Computed values

- Si–O bond-breaking reaction of the SiO2 model cluster SiF3-OSi(OH)3 with HO2⁻ (O–O bond retained) in water, 3 additional explicit H₂O, etchant at 1 mol L⁻¹, associative reaction path: r2SCAN-D4/SMD//B3LYP-D4 (remark: this method missed its lab check; the vibrations don't confirm a saddle) free energy ΔG at 25 °C of transition state 5 (transfer of hydrogen) relative to the free reactants -31.5 kJ/mol
- HF attack on a GeF3-OGe(OH)3 cluster representing GeO2 with Ge–O bond rupture in aqueous medium, 3 additional explicit H₂O, etchant at 1 mol L⁻¹, associative reaction path: ωB97M-V/SMD//B3LYP-D4 (remark: this method missed its lab check) Gibbs energy at 25 °C of the fifth transition state, in which the germanium–oxygen bond breaks, measured from the separate reactants -20.4 kJ/mol, Gibbs energy ΔG of the post-reactive complex relative to the reactants at infinite separation (25 °C) -57.7 kJ/mol